With r2SCAN molecular dynamics, we obtain for the recoil ejection of AlF2 from the surface of rearranged form of amorphous Al2O3 with OH, then modified (added HF: 7.2 per nm²) (kick along the outward normal to the group AlF2 as a whole, which has 1 Al-O and 2 Al-F bonds to the surface and whose Al lies 1.99 Å below the highest atom, 1.11 nm² cell at 0 K, one trajectory after a recoil of 11.28 eV, the departing fragment being the kicked atoms with any ligands that hung on them, less any that have broken away) (remark: may be off, as the trajectory didn't conserve energy well; a learned potential made the glass) a magnetic moment within the departing fragment's atomic spheres (at 10.3 fs) of 0.00 μB, a magnetic moment within the departing fragment's atomic spheres (at 19.3 fs) of 0.00 μB, a magnetic moment within the departing fragment's atomic spheres (at 31.3 fs) of 0.00 μB, a magnetic moment within the departing fragment's atomic spheres (at 46.3 fs) of 0.00 μB, a magnetic moment within the departing fragment's atomic spheres (at 62.8 fs) of 0.00 μB and a magnetic moment within the departing fragment's atomic spheres (at 82.3 fs) of 0.00 μB.